Simulation summary

## wurtzite GaN in P63mc, B on Ga's site next to Mn on Ga's site, charge 0, spin 2, about C1 symmetry, nucleus: Mn with 4 N at 1.98 to 2.00 Å, part of the defect and with the most spin
HSE06 hybrid DFT results
remark: transition-metal guests' couplings missed their lab check; the orbital term is left out, and may be large
⁵⁵Mn isotropic hyperfine coupling constant: -95.2 MHz
⁵⁵Mn dipolar HFC constant (A∥ − A<sub>iso</sub>)/2: 17.1 MHz